Calculated properties

CdCoO2 in P4/mmm, #123 | AM05 (remark: doubtful: it includes the strain energy of another functional's geometry) | excess enthalpy over a mechanical mixture of Fm-3m CdO and Fm-3m CoO 198.1 meV atom⁻¹